Within r2SCAN+U, monoclinic Sr2FeTeO6 (No. 14) is found to have a heat of formation of -2.3 eV per atom.
LaBC8 (C2/m) was studied in PBE, where its heat of formation equals -0.1 eV per atom.
In the lab, H2.00MoO3 (alloy) shows a formation enthalpy of -813.5 kJ/mol (298 K, calorimetry). monoclinic MoO(OH)2 (No. 9) was studied in r2SCAN+D4, where its heat of formation equals -1.4 eV per atom.
orthorhombic Rb2KTaSe4 (rubidium potassium tantalum selenide) (No. 70) was studied in r2SCAN, where its heat of formation equals -1.3 eV per atom.